{"formula": "amorphous InGaZnO4 (cooled at 270 K/ps)", "case": "O atom (bonded to 1 In, 1 Ga and 1 Zn; 3.27 Å from the defect) at an O vacancy holding one H (charge +1; as H on metal; the missing O was bonded to 2 In and 1 Ga; nearest metals Ga at 1.9 Å, In at 2.3 Å, In at 2.6 Å, Zn at 2.8 Å and In at 3.1 Å)", "xc": "r²SCAN", "remark": "not checked against measurements; a learned potential made the glass; without the cell's charged background, about 0.2 eV higher per unit of positive charge; with the core hole its sign may differ", "initial-state chemical shift of the O 1s binding energy from its mean in the defect-free film [eV]": 0.45, "change in the atom's initial-state O 1s binding energy on introducing the defect [eV]": 0.20}